Calculated properties

| Formula | Space group | Case | Theory | Result |
|---|---|---|---|---|
| cubic diamond (C) | - | Os on a lattice site, charge -1, spin 1/2, about C3v symmetry, nucleus: C with 4 C at 1.49 to 1.56 Å, 2.7 Å from the atom with the most spin, mean of 3 alike | DFT-HSE06 | isotropic ¹³C hyperfine coupling constant 16.1 MHz; dipolar ¹³C hyperfine coupling constant T (A∥ = a_iso + 2T) 1.24 MHz; N↑ − N↓ in the atom's Voronoi cell 0.022 electrons; atomic s spin population ρ_s (PAW sphere) 0.002 electrons; p contribution to the site's PAW-sphere spin magnetisation 0.003 electrons |
| 4H-SiC | P63mc | C on Si's site next to S on C's site, 4H polytype, charge +1, spin 1/2, on the hexagonal site of C and the quasi-cubic site of Si, about Cs symmetry, nucleus: C with 3 C at 1.56 to 1.58 Å, part of the defect and with the most spin | DD-PBE0 on HSE06 geometries | isotropic ¹³C hyperfine coupling constant 92.1 MHz; dipolar ¹³C hyperfine coupling constant T (A∥ = a_iso + 2T) 57.5 MHz; N↑ − N↓ in the atom's Voronoi cell 0.527 electrons |